DFT results

Task: estimate the DFT-PBE result for trigonal ordered Ga0.5Al0.5N (space group P3m1) (P3m1 configuration, 17% heteroatomic pairs).
Answer: E_rel (reference: P3m1 ordering, 33% unlike pairs) -0.880 meV/atom

Task: estimate the DFT-PBE result for trigonal ordered Mg0.5Zn0.5O (space group P3m1) (P3m1 configuration, 50% heteroatomic pairs).
Answer: E_rel (reference: P3m1 ordering, 33% unlike pairs) -2.708 meV/atom

Q: What does DFT-PBEsol give for trigonal Cd3 Se2 Te1 (space group P3m1) (P3m1 configuration, 17% heteroatomic pairs)?
A: The E_rel (reference: P3m1 ordering, 33% unlike pairs) is -0.976 meV/atom.

Task: estimate the PBE+D3 result for trigonal Mg1 O3 Zn2 (space group P3m1) (P3m1 configuration, 17% heteroatomic pairs).
Answer: E_rel (reference: P3m1 ordering, 33% unlike pairs) 1.807 meV/atom

Q: What does RPBE give for trigonal ordered CdS0.5Se0.5 (space group P3m1) (P3m1 configuration, 17% heteroatomic pairs)?
A: The E_rel (reference: P3m1 ordering, 33% unlike pairs) is -0.212 meV/atom.

Q: What does DFT-PBE give for hexagonal Al1 Ga2 N3 (space group P6_3mc) (remark: doubtful: it includes the strain energy of another functional's geometry)?
A: The E_rel (reference: P3m1 ordering, 33% unlike pairs) is -0.067 meV/atom.

Task: estimate the PET-OMAD-S+D3(BJ) (machine-learned potential) result for triclinic Al1 Ga1 In1 P3 (space group P1).
Answer: E_rel (reference: P3m1 ordering, 33% unlike pairs) -10.10 meV/atom

Task: estimate the DFT (LDA) result for CuPt-ordered GaP0.5As0.5.
Answer: E_rel (reference: P3m1 ordering, 33% unlike pairs) 0.034 meV/atom